Compound  Case  Theory  Remark  Thermochemical threshold energy at 0 K [eV]
the gas-phase dissociative ionization e⁻ + Zr(SiMe3)(OMe)3 → Zr(SiMe3)(OMe)2⁺ (rearranged) + OCH3 + 2 e⁻  -  r2SCAN-D4//ωB97X-D3(BJ)  not checked against measurements  10.24
gas-phase dissociative electron attachment e⁻ + ScCl3(PMe3) → ScCl2(PMe3) + Cl⁻  -  B2GP-PLYP-D3(BJ)//ωB97X-D3(BJ)  not checked against measurements  2.07
gas-phase dissociative ionization e⁻ + RhCp(CO)(thf) → RhCp(CO) + THF⁺ + 2 e⁻  thf: tetrahydrofuran  PBE0-D3(BJ)//ωB97X-D3(BJ)  not checked against measurements; a ground state's spin is unsure  10.01
gas-phase dissociative electron attachment e⁻ + Hf(NMe2)3(NSi2H6) → Hf(NMe2)3⁻ + NSi2H6  -  ωB97M-V//ωB97X-D3(BJ)  not checked against measurements  5.09
gas-phase ion-pair formation e⁻ + RhCp(NCMe) → RhCp⁻ + MeCN⁺ + e⁻  NCMe: acetonitrile  B2GP-PLYP-D3(BJ)//ωB97X-D3(BJ)  not checked against measurements  13.36
gas-phase dissociative electron attachment e⁻ + Pt(vtms)(CO)2 → Pt(CO)2⁻ + SiMe3(vinyl)  vtms: vinyltrimethylsilane  r2SCAN-D4//ωB97X-D3(BJ)  not checked against measurements  0.24
the gas-phase ion-pair formation e⁻ + RhCp(CO)(thf) → RhCp(CO)⁻ + THF⁺ + e⁻  thf: tetrahydrofuran  PBE0-D3(BJ)//ωB97X-D3(BJ)  not checked against measurements  8.50
the gas-phase dissociative ionization e⁻ + Co(NMe2) → Co + NMe2⁺ (rearranged) + 2 e⁻  -  PBE0-D3(BJ)//ωB97X-D3(BJ)  not checked against measurements; a ground state's spin is unsure; an electronic state is unsure  8.07
gas-phase dissociative ionization e⁻ + ScH(NEtMe)2 → Sc(NEtMe)2 + H⁺ + 2 e⁻  -  r2SCAN-D4//ωB97X-D3(BJ)  not checked against measurements  16.67
gas-phase ion-pair formation e⁻ + Sn(nBu)Cl2 → SnCl2⁻ + nBu⁺ (rearranged) + e⁻  -  CCSD(T)//ωB97X-D3(BJ)  not checked against measurements  6.45
reaction ZrCl3(NiPr2)(g) + e⁻ → ZrCl3⁺(g) + NiPr2(g) + 2e⁻  -  PBE0-D3(BJ)//ωB97X-D3(BJ)  not checked against measurements  11.69
reaction Cr(CO)4(NH3)(g) + e⁻ → Cr(CO)4⁺(g) + NH3(g) + 2e⁻  -  B2GP-PLYP-D3(BJ)//ωB97X-D3(BJ)  not checked against measurements; a ground state's spin is unsure  9.48